Formula & System & Method & Remark & Result \\
\hline
CH2CNHCH2* → CH2CNHCH* + H* on Co/Si-terminated CoSi(100) & - & rev-vdW-DF2 & not checked against measurements & energy of reaction with all species adsorbed separately 0.05 eV \\
amorphous InGaZnO4 surface with an OH density of 6.9 nm⁻² & reaction O-H* + O-AlEt2* → (O)2AlEt* + C2H6 (later ligand exchange; following O-H* + AlEt3 → O-AlEt2* + C2H6; the grafted Al is bonded to one O and one OH of the surface), 1.16 nm² surface cell & r²SCAN+rVV10 & not checked against measurements; one patch of a glass that a learned potential made; other bonds change too & ΔE to the non-interacting products (reaction energy) 1.10 eV \\
the reaction CH3N(CH3)CH2C(CH2)O* → CH3N(CH2)CH2C(CH2)O* + H* on Cu(111) & - & r²SCAN+rVV10//rev-vdW-DF2 & not checked against measurements & energy of reaction with all species adsorbed separately 0.58 eV \\
the reaction Si2H6* + F* → SiH3SiH2* + HF* on Si-terminated MnP-type RhSi(011) (axes b < a < c) & - & optB88-vdW//rev-vdW-DF2 & not checked against measurements; an adsorbate has partly split & energy of reaction with all species adsorbed separately 0.60 eV \\
clean W(110) & reaction HfCp(NMe2)3 → C11H22HfN3* + H* (by C-H scission; HfCp(NMe2)3 = (cyclopentadienyl)tris(dimethylamido)hafnium) at a full inhibitor layer of diethyl sulfide (bound by Et2S → C2H5S* + C2H5*; 2.7 per nm²), less one molecule per cell,, 1.48 nm² supercell & optB88-vdW//r²SCAN+rVV10 & not checked against measurements; the inhibitors move aside, over an unknown barrier & ΔE, separated reactants → adsorbed products -1.36 eV \\
the reaction CH3CH2CH* → CH3CH2C* + H* on Si-terminated ZrSi2(021) (axes c < a < b) & - & optB88-vdW//rev-vdW-DF2 & not checked against measurements & energy of reaction with all species adsorbed separately -0.25 eV \\
bare Co(0001) & reaction butanal → C4H7O* + H* (by C-H scission), 0.84 nm² cell & r²SCAN+rVV10 & not checked against measurements & ΔE, separated reactants → adsorbed products -1.61 eV \\
the reaction TaBr5* → TaBr4* + Br* on Si-terminated TaSi2(10-12) & - & r²SCAN+rVV10//rev-vdW-DF2 & this method puts whole depositions too far uphill & energy of reaction with all species adsorbed separately -0.95 eV \\
IrH(PF3)3(ads) → IrH(PF3)2(ads) + PF3(ads) on IrSi(011) with Si termination, axes b < a < c & - & optB88-vdW//rev-vdW-DF2 & this method puts whole depositions too far uphill & energy of reaction with all species adsorbed separately -0.73 eV \\
elementary step C2H5* + * → CH3* + CH2* on Ir(111) & - & rev-vdW-DF2 & not checked against measurements & energy of reaction with all species adsorbed separately 0.11 eV \\
CH3CH(ads) → CH3(ads) + CH(ads) on mixed-terminated (Al/Ir) IrAl(110) & - & r²SCAN+rVV10//rev-vdW-DF2 & not checked against measurements & energy of reaction with all species adsorbed separately 0.30 eV \\
amorphous Ta2O5 surface with an OH density of 4.7 nm⁻² & reaction O-H* + MoCl5 → O-MoCl4* + HCl at a full inhibitor layer of butylphosphonic acid (bound by BuPO3H2 + OH* → PC4H10O3* + H2O; 4.7 per nm²), less one molecule per cell,, 1.27 nm² supercell & HSE06-D3(BJ)//r²SCAN+rVV10 & not checked against measurements; one patch of a glass that a learned potential made; other bonds change too; the reference layer relaxed to a lower form; the separated products may be too high; the slab has a lower form & reaction energy to the fully separated products, referenced to the separated reactants -0.05 eV \\